We ran DFT (PBEsol) on beta-TaNO (space group P2₁/c, #14) and found that its Ta–neighbour distance averaged over the 7 closest atoms is 2.088 Å. We ran DFT (PBEsol) on D023 ZrAl₃ and found that its DOS near EF (about ±0.4 eV) is 0.274 states/eV per atom. We ran DFT (PBE) on rhombohedral K₅AuSb₂ (space group R3̄m, #166) and found that its lowest ω_opt(Γ) (< 0 if imaginary) is 34.98 1/cm. We ran LAK on triclinic ScInGeSiO₇ (space group P1, #1) (remark: doubtful: it includes the strain energy of another functional's geometry) and found that its enthalpy of formation is -2.7 eV/atom. We ran HSE06 hybrid DFT on the zincblende InN (110) surface (10.7 Å thin film) and found that its computed minimum direct band gap is 1.036 eV. In the lab, bulk InN (zincblende, F-43m) shows a band gap of 0.61 eV (direct). We ran DFT (PBE) on a germanium dopant on an aluminum site in rhombohedral InGa₂AlO₆ (space group R3, #146) (1 in every 4 substituted) and found that its energy of substitution is 4.8 eV. When orthorhombic BiPO₄ (space group Cmcm, #63) is calculated with HSE06@PBE, the computed minimum direct band gap is 5.531 eV. When the antifluorite Rb₂Se (110) surface (23.0 Å thin film) is calculated with PBE+D3 (remark: doubtful: it includes the strain energy of another functional's geometry), the surface energy is 0.3 J m⁻². We ran PET-OMAD-S (machine-learned potential) on monoclinic Mg₂SnSiN₄ (space group Pc, #7) and found that its G_VRH is 76.83 GPa, its VRH Young's modulus is 195.8 GPa and its maximum zone-centre phonon frequency ω_max of the modelled cell is 813.2 1/cm. We ran PBE+D3 on an isolated sheet of rhombohedral BiSbSTe₂ (space group R3m, #160) (2 layers thick) and found that its computed minimum direct band gap is 0.624 eV. When orthorhombic PtCuO₂ (space group Pmna, #53) is calculated with DFT (PBEsol), the a-axis lattice constant is 5.226 Å, the b lattice parameter is 4.224 Å, the unit-cell parameter c is 4.237 Å, the calculated density is 10.32 g/cc, the mean nearest-neighbour distance is 1.973 Å and the minimum distance between any two atoms is 1.960 Å. When the Ti₂CSn MAX phase (112̄0) surface (7.9 Å thin film) is calculated with r2SCAN meta-GGA (remark: doubtful: it includes the strain energy of another functional's geometry), the surface energy is 2.1 J m⁻². When In2Ga2AlAs3P2 (space group Cm) is calculated with r2SCAN meta-GGA (remark: doubtful: it includes the strain energy of another functional's geometry), the enthalpy of formation is -0.5 eV/atom. When triclinic ScAlBr₄Cl₂ (space group P1̄, #2) is calculated with HSE06 hybrid DFT (remark: doubtful: it includes the strain energy of another functional's geometry), the excess enthalpy over a mechanical mixture of R3̄ ScAlCl₆ and R3̄ ScAlBr₆ is 8.711 meV/atom. When a zirconium dopant on a vanadium site in rocksalt VC (space group Fm3̄m, #225) (1 in every 16 substituted) is calculated with SCAN, the DOS near EF (about ±0.4 eV) is 0.517 states/eV per atom. When monoclinic H₁₆As₃PF₄ (space group Cm, #8) is calculated with PBE+D3(BJ), the excess enthalpy over a mechanical mixture of P63mc H₄PF and P63mc H₄AsF is 0.150 meV/atom.